First-principles data

compound; space group; case; method; remark; result
tetragonal Eu2VO4; #139; (101) face; DFT (r2SCAN); -; work function Φ 2.57 eV
triclinic Sr16Y7Bi8MnO48; #2; -; r²SCANh; -; "crystallographic density Dx 6.46 g/cc; energy relative to competing phases 17 meV/atom"
rhombohedral Al2CS; #166; -; r²SCAN+rVV10; -; "crystallographic density Dx 2.65 g/cc; energy relative to competing phases -27 meV/atom; cohesive energy Ec 5.30 eV per atom"
monoclinic Na6Hf2O7; #15; -; r²SCAN+rVV10; -; net spin moment 0.00 μ_B/atom
monoclinic Cu2GeS3; #9; (010) face; DFT (r2SCAN); -; r2SCAN molecular adsorption energy of CH4 -0.08 eV
orthorhombic SrAg2In2; #62; -; hybrid DFT (HSE06); -; calculated Eg 0.00 eV
orthorhombic Sc5Sb2; #63; -; r²SCAN+rVV10; the magnetic order is undecided; "site magnetic moment (max.) 0.30 μB; magnetisation μ0M 0.03 T; magnitude of the spin polarization at the Fermi level 12 %; energy by which FM order is favored over the best competing order -1 meV per magnetic atom"
orthorhombic SrAu2SiSe4; #20; -; r²SCAN+rVV10; with spin-orbit coupling; energy relative to competing phases 47 meV/atom
Ca27(SeO)(O2)26; I4mm; -; DFT (r2SCAN); -; cell volume per atom 12.6 Å³/atom
monoclinic Pd7In5; #12; (110) face; DFT (r2SCAN); -; surface energy σ 1.08 J m⁻²
tetragonal VTe; #129; -; r²SCAN+rVV10; -; "modulus of rigidity (G) 18 GPa; Young's modulus E 43 GPa"
rhombohedral LiNbN2; #166; (10-17) face; DFT (r2SCAN); -; surface energy σ 0.96 J m⁻²
cubic Hf3Cu3N; #227; (311) face; DFT (r2SCAN); -; surface energy σ 2.18 J m⁻²
rhombohedral DyZnPO; #166; -; DFT (r2SCAN); -; "crystallographic density Dx 6.98 g/cc; energy relative to competing phases -44 meV/atom"
tetragonal ZnInGaSe4; #82; -; the study of doping limits (r²SCAN+rVV10, against HSE06's band edges); -; "CBM energy minus n-type Fermi-level pinning energy 0.28 eV; p-type dopability limit above the valence band edge 0.68 eV"
monoclinic Ga2Si2O7; #14; -; r²SCAN+rVV10; -; net spin moment 0.00 μ_B/atom
cubic Mo26Ga; #229; NSP calculation; DFT (r2SCAN); -; "crystallographic density Dx 10.12 g/cc; cohesive energy Ec 5.54 eV per atom; total DOS at the Fermi energy 0.496 per eV per atom"
tetragonal BeGa2S4; #121; -; DD-r²SCANH with spin-orbit coupling; -; calculated Eg 3.93 eV
LaRhS3; Pnma; -; r²SCAN+rVV10; -; incompressibility 104 GPa
Al3BC; P63cm; -; HSEsol; -; net spin moment 0.00 μ_B/atom
NiAs-type RhTe; -; (11-20) face; r²SCAN+rVV10; -; surface energy σ 0.69 J m⁻²
orthorhombic Sc2Mg; #63; -; DFT (r2SCAN); -; heat of formation -0.02 eV per atom
Co2Si(P2O7)2; C2/c; -; r²SCAN+U; -; "crystallographic density Dx 3.27 g/cc; energy relative to competing phases -1 meV/atom"
tetragonal Bi2NiO6; #136; (100) face; r²SCAN+U; -; surface energy σ 1.13 J m⁻²